DFT results

Crystal & Symmetry & System & Functional & Lattice thermal conductivity κ$_{L}$ [W/(m·K)] & Isotope-pure lattice thermal conductivity (LTC) [W/(m·K)] & κ$_{ph}$ with boundary scattering for 100 nm grains [W/(m·K)] & Lattice thermal diffusivity [mm²/s] & Isochoric heat capacity Cv [MJ/(m³ K)] & Heat-capacity-weighted phonon–phonon linewidth in per cent of frequency \\
\hline
xenotime HoPO$_{4}$ & - & at a temperature of 600 K & DFT (r2SCAN) & 7.7 & 7.7 & 5.3 & 2.5 & 3.06 & 2.2 \\
trigonal SrHfTeO$_{6}$ & P$\bar{3}$1c & at a temperature of 600 K & DFT (r2SCAN) & 2.9 & 2.9 & 2.3 & 1.1 & 2.59 & 3.1 \\
Mn4Nb2O9 & P-3c1 & at 600 K & r²SCAN+U & 2.3 & 2.3 & 2.1 & 0.71 & 3.32 & 7.6 \\
orthorhombic Na$_{3}$Ca$_{2}$BiO$_{6}$ & Fddd & at a temperature of 600 K & DFT (r2SCAN) & 2.0 & 2.0 & 1.6 & 0.68 & 2.96 & 5.7 \\